Computed values

Nb2 S8 Sn1 Zr1 [#156], neutral S monovacancy (site 3 of 8), 48-atom supercell by DFT-LDA -> density of states within about 0.4 eV of the Fermi level 0.459 states/eV per atom
Nb1 Ru6 Ta2 Ti3 [#164], Ta-site W, 1 in every 8 substituted by SOGGA11 -> density of states within about 0.4 eV of the Fermi level 1.097 states/eV per atom
Cu3 Pt4 Sn1 [#139], neutral N interstitial, 32-atom supercell by DFT (PBEsol) -> density of states within about 0.4 eV of the Fermi level 0.403 states/eV per atom
Al4 Cu1 Ni3 [#229], Al-site Cd, 1 in every 16 substituted by HSE06 hybrid DFT -> density of states within about 0.4 eV of the Fermi level 0.270 states/eV per atom
Ge3 Ti5 [#193] by rev-vdW-DF2 -> density of states within about 0.4 eV of the Fermi level 0.777 states/eV per atom
Ag1 Pt2 S4 [#141] by HSE06 hybrid DFT -> density of states within about 0.4 eV of the Fermi level 0.476 states/eV per atom
BaPd2SnSb [P4/nmm] by HISS -> density of states within about 0.4 eV of the Fermi level 0.407 states/eV per atom
Ni3 Sb1 [#223] by r2SCAN+rVV10 (remark: doubtful: the average over energy may be far from the value at the Fermi level itself, and can even change the other way) -> density of states within about 0.4 eV of the Fermi level 1.072 states/eV per atom